Simulation summary

Q: What does DFT-LDA give for La2BiO2 (I4/mmm)?
A: The calculated bandgap energy is 0.00 eV.

Task: estimate the DFT (PBEsol) result for orthorhombic Sr3PdAs4 (Immm) (remark: without LO-TO splitting).
Answer: highest-frequency Γ mode without LO–TO splitting 241 1/cm

Task: estimate the HSE03 result for tetragonal Ti2Pt (I4/mmm).
Answer: average volume per atom 15.8 Å^3/atom

Q: What does DFT (PBEsol) give for Sc2O2S (P-3m1) (-4.5% uniaxial strain along [0001])?
A: The strain energy is 17.12 meV per atom and the σ (uniaxial, tension positive) is -8.923 GPa.